Simulation summary

Q: What does DFT (PBEsol) give for NaAgGa₂Te₄ in I4̄ (remark: doubtful: the cell and its end members may not have kept one structure)?
A: The alloy formation enthalpy from the I4̄2d parent compounds AgGaTe₂ and NaGaTe₂ is 28.51 meV per atom.